Ni2AuSn (No. 123), under biaxial strain of +3.6% in the (001) plane
functional: GGA-PBE
N(E) within ~0.2 eV of E_F: 0.533 states/eV per atom
mean Fermi speed: 4.024 10⁵ m/s
E_strain: 8.184 meV per atom
average in-plane stress (σ_xx + σ_yy)/2 (tensile > 0): 2.425 GPa